Computed values

near-interfacial V_O in an amorphous HfO₂/InGaZn₄O₇ bilayer, both layers amorphous (2.7 Å into the amorphous InGaZn4O7 from interface 1, total charge +2, reaction: H in the O vacancy + H on a nearby anion → the vacancy + H2) was studied in r²SCAN (remark: one path at one site in one model; only H's modes are counted; not checked against measurements), where its zero-point energy correction to the forward activation energy, with hydrogen equals -0.152 eV, its ΔZPE of the forward barrier for D equals -0.108 eV, its zero-point correction to the reverse barrier with hydrogen equals -0.061 eV, its ZPE correction to the reverse activation energy (D) equals -0.043 eV, its zero-point energy contribution to ΔE of reaction, with hydrogen equals -0.092 eV and its ZPE correction to the reaction energy (D) equals -0.065 eV.
a regular Si-Si bond near the interface of SiO2 on relaxed Si0.25Ge0.75(001) (0.7 Å into the Si0.25Ge0.75 from interface 2, total charge 0, reaction: Si-Si + H2 → Si-H + H-Si) was studied in r²SCAN (remark: one path at one site in one model; a route with other bond changes is lower; only H's modes are counted; not checked against measurements), where its zero-point energy correction to the forward activation energy, with hydrogen equals -0.076 eV, its ΔZPE of the forward barrier for D equals -0.054 eV, its zero-point correction to the reverse barrier with hydrogen equals -0.085 eV, its ZPE correction to the reverse activation energy (D) equals -0.060 eV, its zero-point energy contribution to ΔE of reaction, with hydrogen equals 0.009 eV and its ZPE correction to the reaction energy (D) equals 0.006 eV.
Ge dangling-bond defect of the Ge_2O≡Ge type near the interface of SiO₂ on Ge(001) (0.6 Å into the Ge from interface 1, total charge 0, reaction: Ge-H → bare Ge + H in a nearby bond) was studied in r²SCAN (remark: one path at one site in one model; only H's modes are counted; not checked against measurements), where its zero-point energy correction to the forward activation energy, with hydrogen equals -0.067 eV, its ΔZPE of the forward barrier for D equals -0.047 eV, its zero-point correction to the reverse barrier with hydrogen equals -0.043 eV, its ZPE correction to the reverse activation energy (D) equals -0.031 eV, its zero-point energy contribution to ΔE of reaction, with hydrogen equals -0.023 eV and its ZPE correction to the reaction energy (D) equals -0.016 eV.
Within r²SCAN, near-interfacial V_O in an amorphous HfO₂/SiO₂ bilayer, both layers amorphous (0.8 Å into the amorphous SiO2 from interface 1, total charge +2, reaction: H in the O vacancy + H on a nearby anion → the vacancy + H2) (remark: one path at one site in one model; an end point may not be fully relaxed; may include a change elsewhere in the stack; more than one step, with one saddle converged; the path dips below its start; the reactants have a lower arrangement; the products have a lower arrangement; only H's modes are counted; not checked against measurements) is found to have a zero-point energy correction to the forward activation energy, with hydrogen of -0.148 eV, a ΔZPE of the forward barrier for D of -0.105 eV, a zero-point correction to the reverse barrier with hydrogen of 0.046 eV, a ZPE correction to the reverse activation energy (D) of 0.033 eV, a zero-point energy contribution to ΔE of reaction, with hydrogen of -0.194 eV and a ZPE correction to the reaction energy (D) of -0.137 eV.
near-interfacial V_O in an amorphous Al₂O₃/InGaZn₄O₇ bilayer, both layers amorphous (0.7 Å into the amorphous Al2O3 from interface 1, total charge +1, reaction: H in the O vacancy → the vacancy + H on a nearby anion) was studied in r²SCAN (remark: one path at one site in one model; the products have a lower arrangement; only H's modes are counted; not checked against measurements), where its zero-point energy correction to the forward activation energy, with hydrogen equals -0.068 eV, its ΔZPE of the forward barrier for D equals -0.048 eV, its zero-point correction to the reverse barrier with hydrogen equals -0.169 eV, its ZPE correction to the reverse activation energy (D) equals -0.120 eV, its zero-point energy contribution to ΔE of reaction, with hydrogen equals 0.101 eV and its ZPE correction to the reaction energy (D) equals 0.072 eV.
Within r2SCAN+rVV10, an O vacancy in the near-interface region of amorphous HfO₂ on a single WS₂ layer (1.1 Å into the amorphous HfO2 from interface 1, total charge +2, reaction: H in the O vacancy + H on a nearby anion → the vacancy + H2) (remark: one path at one site in one model; may include a change elsewhere in the stack; the reactants have a lower arrangement; only H's modes are counted; not checked against measurements) is found to have a zero-point energy correction to the forward activation energy, with hydrogen of -0.125 eV, a ΔZPE of the forward barrier for D of -0.089 eV, a zero-point correction to the reverse barrier with hydrogen of -0.066 eV, a ZPE correction to the reverse activation energy (D) of -0.046 eV, a zero-point energy contribution to ΔE of reaction, with hydrogen of -0.060 eV and a ZPE correction to the reaction energy (D) of -0.042 eV.
Within r²SCAN, near-interfacial V_O in an amorphous Al₂O₃/In₃GaZn₂O₈ bilayer, both layers amorphous (6.6 Å into the amorphous In3GaZn2O8 from interface 2, total charge +1, reaction: H in the O vacancy → the vacancy + H on a nearby anion) (remark: one path at one site in one model; an end point may not be fully relaxed; only H's modes are counted; not checked against measurements) is found to have a zero-point energy correction to the forward activation energy, with hydrogen of -0.078 eV, a ΔZPE of the forward barrier for D of -0.055 eV, a zero-point correction to the reverse barrier with hydrogen of -0.187 eV, a ZPE correction to the reverse activation energy (D) of -0.132 eV, a zero-point energy contribution to ΔE of reaction, with hydrogen of 0.109 eV and a ZPE correction to the reaction energy (D) of 0.077 eV.
Within r²SCAN, an N dangling bond (backed by two Si) near the interface of Si3N4 on Si(001) (1.6 Å into the amorphous Si3N4 from interface 2, total charge +1, reaction: N-H → bare N + H in a nearby bond) (remark: one path at one site in one model; the atom ends bonded to another, not bare; a carrier stays in the bands, so the reacting atoms have another charge; only H's modes are counted, with one too many at the saddle; not checked against measurements) is found to have a zero-point energy correction to the forward activation energy, with hydrogen of -0.162 eV, a ΔZPE of the forward barrier for D of -0.115 eV, a zero-point correction to the reverse barrier with hydrogen of -0.075 eV, a ZPE correction to the reverse activation energy (D) of -0.053 eV, a zero-point energy contribution to ΔE of reaction, with hydrogen of -0.087 eV and a ZPE correction to the reaction energy (D) of -0.062 eV.
a •C≡C3 dangling-bond defect centered on a top-layer Si site near the SiO₂/4H-SiC{0001} interface (model 4) (0.9 Å into the 4H-SiC from interface 1, the Si face, (0001), of 4H-SiC against SiO2, total charge 0, reaction: C• + HF → C-F + H) was studied in r²SCAN (remark: one path at one site in one model; only H's modes are counted; not checked against measurements), where its zero-point energy correction to the forward activation energy, with hydrogen equals -0.237 eV, its ΔZPE of the forward barrier for D equals -0.167 eV, its zero-point correction to the reverse barrier with hydrogen equals -0.004 eV, its ZPE correction to the reverse activation energy (D) equals -0.003 eV, its zero-point energy contribution to ΔE of reaction, with hydrogen equals -0.233 eV and its ZPE correction to the reaction energy (D) equals -0.165 eV.
a regular silicon-silicon bond near the interface of SiO₂ on Si₀.₇₅Ge₀.₂₅(001) biaxially strained to match silicon (1.6 Å into the Si0.75Ge0.25 from interface 1, total charge 0, reaction: Si-Si + H2 → Si-H + H-Si) was studied in r²SCAN (remark: one path at one site in one model; the reactants have a lower arrangement; only H's modes are counted; not checked against measurements), where its zero-point energy correction to the forward activation energy, with hydrogen equals -0.069 eV, its ΔZPE of the forward barrier for D equals -0.049 eV, its zero-point correction to the reverse barrier with hydrogen equals -0.118 eV, its ZPE correction to the reverse activation energy (D) equals -0.084 eV, its zero-point energy contribution to ΔE of reaction, with hydrogen equals 0.049 eV and its ZPE correction to the reaction energy (D) equals 0.035 eV.
near-interfacial V_O in an amorphous SiO₂/InGaZnO₄ bilayer, both layers amorphous (3.1 Å into the amorphous InGaZnO4 from interface 2, total charge +2, reaction: H in the O vacancy + H on a nearby anion → the vacancy + H2) was studied in r²SCAN (remark: one path at one site in one model; the H2 is bound to the site; the end is hardly a minimum; the reactants have a lower arrangement; only H's modes are counted, with one too many at the saddle; not checked against measurements), where its zero-point energy correction to the forward activation energy, with hydrogen equals -0.079 eV, its ΔZPE of the forward barrier for D equals -0.056 eV, its zero-point correction to the reverse barrier with hydrogen equals -0.003 eV, its ZPE correction to the reverse activation energy (D) equals -0.002 eV, its zero-point energy contribution to ΔE of reaction, with hydrogen equals -0.076 eV and its ZPE correction to the reaction energy (D) equals -0.054 eV.
the Si-O• defect near the SiO₂/Si(001) interface in interface model 2 (3.4 Å into the amorphous SiO2 from interface 2, total charge 0, reaction: O-H → bare O + H in a nearby bond) was studied in r²SCAN (remark: one path at one site in one model; an end point may not be fully relaxed; only H's modes are counted; not checked against measurements), where its zero-point energy correction to the forward activation energy, with hydrogen equals -0.153 eV, its ΔZPE of the forward barrier for D equals -0.108 eV, its zero-point correction to the reverse barrier with hydrogen equals -0.098 eV, its ZPE correction to the reverse activation energy (D) equals -0.069 eV, its zero-point energy contribution to ΔE of reaction, with hydrogen equals -0.054 eV and its ZPE correction to the reaction energy (D) equals -0.038 eV.
Within r²SCAN, a Ga dangling bond (backed by three As) near the interface of HfO2 on GaAs(110) (1.0 Å into the GaAs from interface 2, the lower (110) face of GaAs against HfO2, total charge 0, reaction: Ga• + HF → Ga-F + H) (remark: one path at one site in one model; the released atom ends up bonded, not free; only H's modes are counted, with one too many at the saddle; not checked against measurements) is found to have a zero-point energy correction to the forward activation energy, with hydrogen of -0.028 eV, a ΔZPE of the forward barrier for D of -0.020 eV, a zero-point correction to the reverse barrier with hydrogen of 0.041 eV, a ZPE correction to the reverse activation energy (D) of 0.029 eV, a zero-point energy contribution to ΔE of reaction, with hydrogen of -0.069 eV and a ZPE correction to the reaction energy (D) of -0.049 eV.
regular Zn-O bonding site near the all-amorphous interface of Al₂O₃ on InGa₃Zn₂O₈ (1.6 Å into the amorphous InGa3Zn2O8 from interface 1, total charge 0, reaction: Zn-O + H2 → Zn-H + H-O) was studied in r²SCAN (remark: one path at one site in one model; only H's modes are counted; not checked against measurements), where its zero-point energy correction to the forward activation energy, with hydrogen equals -0.051 eV, its ΔZPE of the forward barrier for D equals -0.036 eV, its zero-point correction to the reverse barrier with hydrogen equals -0.102 eV, its ZPE correction to the reverse activation energy (D) equals -0.072 eV, its zero-point energy contribution to ΔE of reaction, with hydrogen equals 0.052 eV and its ZPE correction to the reaction energy (D) equals 0.037 eV.
a regular Ga-O bond near the interface of amorphous Al2O3 on β-Ga2O3(-201) (1.8 Å into the β-Ga2O3 from interface 1, total charge 0, reaction: Ga-O + H2 → Ga-H + H-O) was studied in r²SCAN (remark: one path at one site in one model; an end point may not be fully relaxed; the reactants have a lower arrangement; the products have a lower arrangement; only H's modes are counted; not checked against measurements), where its zero-point energy correction to the forward activation energy, with hydrogen equals -0.062 eV, its ΔZPE of the forward barrier for D equals -0.044 eV, its zero-point correction to the reverse barrier with hydrogen equals -0.080 eV, its ZPE correction to the reverse activation energy (D) equals -0.057 eV, its zero-point energy contribution to ΔE of reaction, with hydrogen equals 0.019 eV and its ZPE correction to the reaction energy (D) equals 0.013 eV.
Within r²SCAN, the •Si≡N3 defect near the interface of Si₃N₄ on polar-face GaN (1.0 Å into the amorphous Si3N4 from interface 2, the N face, (000-1), of GaN against Si3N4, total charge 0, reaction: Si-H → bare Si + H on a nearby anion) (remark: one path at one site in one model; the bonds that change differ from those named; only H's modes are counted; not checked against measurements) is found to have a zero-point energy correction to the forward activation energy, with hydrogen of -0.084 eV, a ΔZPE of the forward barrier for D of -0.059 eV, a zero-point correction to the reverse barrier with hydrogen of -0.151 eV, a ZPE correction to the reverse activation energy (D) of -0.107 eV, a zero-point energy contribution to ΔE of reaction, with hydrogen of 0.067 eV and a ZPE correction to the reaction energy (D) of 0.048 eV.